{"compound": "TiAsCl", "space_group": "P3m1", "system": "ε_biax = +1% in the (0001) plane, all other strains zero", "method": "PET-OMAD-S+D3(BJ) (machine-learned potential)", "energy relative to the unstrained cell [meV/atom]": 0.803, "mean in-plane stress, positive in tension [GPa]": 0.716}
{"compound": "SnSi3S8", "space_group": "C2", "system": "+3.6% shear strain between [010] and [001]", "method": "GGA-PBE", "energy relative to the unstrained cell [meV/atom]": 2.200, "shear stress [GPa]": 0.795}
{"compound": "ordered Sc0.5In0.5N", "space_group": "R-3m", "system": "-3% uniaxial deformation along [0001]", "method": "revPBE", "remark": "doubtful: it includes the strain energy of another functional's geometry", "energy relative to the unstrained cell [meV/atom]": 23.09}
{"compound": "Ga2AlAsSb2", "space_group": "P3m1", "system": "biaxially strained by +1% in the (0001) plane", "method": "SevenNet-l3i5 (machine-learned potential)", "energy relative to the unstrained cell [meV/atom]": 1.327, "mean in-plane stress, positive in tension [GPa]": 0.749}
{"compound": "Ba3Ti2SnO9", "space_group": "Amm2", "system": "+2.4% uniaxial deformation along [001]", "method": "GGA-PBE", "energy relative to the unstrained cell [meV/atom]": 3.510, "uniaxial stress, positive in tension [GPa]": 3.529}
{"compound": "C14 Laves phase NbFe2", "space_group": "P63/mmc", "system": "+0.75% shear strain between [0001] and [1-100]", "method": "MEAM (force field)", "energy relative to the unstrained cell [meV/atom]": 0.141, "shear stress [GPa]": 0.448}
{"compound": "2H-ScCuO2", "space_group": "P63/mmc", "system": "+2.4% biaxial strain in the (10-10) plane, other dimensions held", "method": "GGA-PBEsol", "energy relative to the unstrained cell [meV/atom]": 17.51, "mean in-plane stress, positive in tension [GPa]": 8.817}
{"compound": "BaSrHfZrO6", "space_group": "R-3m", "system": "-2% uniaxial strain along [1-100]", "method": "PET-MAD-S 1.6 (machine-learned potential)", "energy relative to the unstrained cell [meV/atom]": 4.444, "uniaxial stress, positive in tension [GPa]": -4.928}
{"compound": "ordered Ga0.5Al1.5O3", "space_group": "R3", "system": "+1% uniaxial deformation along [11-20]", "method": "PET-OMAD-S (machine-learned potential)", "energy relative to the unstrained cell [meV/atom]": 0.986, "uniaxial stress, positive in tension [GPa]": 3.578}
{"compound": "SiCl3", "space_group": "C2/m", "system": "[010]–[100] shear strain: +6.75%", "method": "rev-vdW-DF2", "energy relative to the unstrained cell [meV/atom]": 2.615, "shear stress [GPa]": 0.438}
{"compound": "Mg2ZnCl6", "space_group": "C2/m", "system": "biaxially strained by -1% in the (001) plane", "method": "MACE-MPA-0+D3(BJ) (machine-learned potential)", "energy relative to the unstrained cell [meV/atom]": 1.332, "mean in-plane stress, positive in tension [GPa]": -0.999}
{"compound": "cubic perovskite LaAlO3", "system": "biaxially strained by +2% in the (111) plane", "method": "PET-OMat-S (machine-learned potential)", "energy relative to the unstrained cell [meV/atom]": 11.53, "mean in-plane stress, positive in tension [GPa]": 8.074}
{"compound": "ZnGeN2", "space_group": "R3m", "system": "-2% uniaxial deformation along [0001]", "method": "MACE-MPA-0+D3(BJ) (machine-learned potential)", "energy relative to the unstrained cell [meV/atom]": 4.120, "uniaxial stress, positive in tension [GPa]": -5.637}
{"compound": "Nb3W4", "space_group": "Cm", "system": "[010]–[001] shear strain: +1.5%", "method": "PET-OMat-S (machine-learned potential)", "energy relative to the unstrained cell [meV/atom]": 1.038, "shear stress [GPa]": 1.302}
{"compound": "ScVSiGe", "space_group": "Pmc21", "system": "biaxially strained by -0.8% in the (100) plane", "method": "PET-MAD-S 1.6 (machine-learned potential)", "energy relative to the unstrained cell [meV/atom]": 1.448, "mean in-plane stress, positive in tension [GPa]": -1.831}
{"compound": "ScPb2NbO6", "space_group": "Amm2", "system": "ε_biax = +2% in the (001) plane, all other strains zero", "method": "LAK", "energy relative to the unstrained cell [meV/atom]": 9.141, "mean in-plane stress, positive in tension [GPa]": 5.218}
{"compound": "GeSi5", "space_group": "C2/m", "system": "uniaxially strained by +2% along [010], zero transverse strain", "method": "GFN1-xTB (tight binding)", "energy relative to the unstrained cell [meV/atom]": 4.023, "uniaxial stress, positive in tension [GPa]": 2.779}
{"compound": "LaSi2NbO8", "space_group": "I-4m2", "system": "ε_biax = +2.25% in the (001) plane, all other strains zero", "method": "GGA-PBE", "energy relative to the unstrained cell [meV/atom]": 11.22, "mean in-plane stress, positive in tension [GPa]": 6.484}
{"compound": "W2Al", "space_group": "P42/mnm", "system": "biaxially strained by +1% in the (110) plane", "method": "EAM (force field)", "energy relative to the unstrained cell [meV/atom]": 4.311, "mean in-plane stress, positive in tension [GPa]": 4.163}
{"compound": "NbSe2", "system": "sheet, +0.75% biaxial strain in its plane", "method": "MACE-MPA-0 (machine-learned potential)", "energy relative to the unstrained cell [meV/atom]": 1.110, "mean in-plane stress, positive in tension [N/m]": 0.668}
{"compound": "KMgSb", "space_group": "P4/nmm", "system": "-3% biaxial strain in the (001) plane", "method": "rSCAN", "energy relative to the unstrained cell [meV/atom]": 10.88, "mean in-plane stress, positive in tension [GPa]": -1.884}
{"compound": "WMoS2Te2", "space_group": "P3m1", "system": "+1.5% biaxial strain in the (0001) plane, other dimensions held", "method": "PBE+D3(BJ)", "energy relative to the unstrained cell [meV/atom]": 5.929, "mean in-plane stress, positive in tension [GPa]": 3.107}
{"compound": "GeSi3", "space_group": "P-4m2", "system": "+2% biaxial strain in the (100) plane, other dimensions held", "method": "GGA-PBE", "energy relative to the unstrained cell [meV/atom]": 10.43, "mean in-plane stress, positive in tension [GPa]": 3.776}
{"compound": "Mg14AlSb", "space_group": "P-6m2", "system": "ε_biax = -3.6% in the (10-10) plane, all other strains zero", "method": "SevenNet-l3i5 (machine-learned potential)", "energy relative to the unstrained cell [meV/atom]": 16.82, "mean in-plane stress, positive in tension [GPa]": -3.605}